{"formula": "BiO12Pa3Y2", "sg": "Cmmm", "xc": "r2SCAN, of the electrons alone, at long wavelengths", "refractive index n": 2.340, "birefringence magnitude": 0.050}
{"formula": "CaF4Mg", "sg": "Cmc21", "xc": "r2SCAN, of the electrons alone, at long wavelengths", "refractive index n": 1.440, "birefringence magnitude": 0.025}
{"formula": "sodium orthotantalate", "sg": "C2/m", "xc": "r2SCAN, of the electrons alone, at long wavelengths", "refractive index n": 1.639, "birefringence magnitude": 0.073}
{"formula": "F6HfZn", "sg": "P21/c", "xc": "r2SCAN, of the electrons alone, at long wavelengths", "refractive index n": 1.471, "birefringence magnitude": 0.004}
{"formula": "lithium hexafluoroarsenate(V)", "sg": "Fm-3m", "xc": "r2SCAN, of the electrons alone, at long wavelengths", "refractive index n": 1.362, "birefringence magnitude": 0.000}
{"formula": "F3GeRb", "sg": "Amm2", "xc": "r2SCAN, of the electrons alone, at long wavelengths", "refractive index n": 1.578, "birefringence magnitude": 0.106}
{"formula": "Be2Al2S5", "sg": "C2", "xc": "r2SCAN, of the electrons alone", "refractive index n": 2.183, "birefringence magnitude": 0.010}
{"formula": "NaAgSc2S4", "sg": "R-3m", "xc": "r2SCAN, of the electrons alone", "refractive index n": 2.549, "birefringence magnitude": 0.338}
{"formula": "Li5Nb5O24W3", "sg": "R3", "xc": "r2SCAN, of the electrons alone, at long wavelengths", "refractive index n": 2.256, "birefringence magnitude": 0.059}
{"formula": "O12Pb5Re2", "sg": "P-1", "xc": "r2SCAN, of the electrons alone, at long wavelengths", "refractive index n": 2.107, "birefringence magnitude": 0.087}
{"formula": "ordered BaHf0.5Ti0.5O3", "sg": "Amm2", "xc": "r2SCAN, of the electrons alone, at long wavelengths", "refractive index n": 2.157, "birefringence magnitude": 0.077}
{"formula": "2H-LiTaS2", "sg": "P63/mmc", "xc": "r2SCAN, of the electrons alone", "refractive index n": 3.299}